Computed values

formula, space group, method, formation energy per atom [eV per atom]
tetragonal Ca2Pd5Al2Sn, P4/mbm, r2SCAN, -0.75
triclinic Tl3MnSb2S6, P-1, r2SCAN, -0.48
Tl2Cu2SnS4, Ibam, r2SCAN, -0.41
LaMnGe3, P63/mmc, r2SCAN, -0.51
monoclinic Ca2AuZn3, Cm, r2SCAN, -0.48
cubic Yb6Cu16Al7, Fm-3m, r2SCAN, -0.33
hexagonal Hf4ZnGeC2, P-6m2, r2SCAN, -0.76
orthorhombic Sc2Mg5Al, Amm2, r2SCAN, -0.10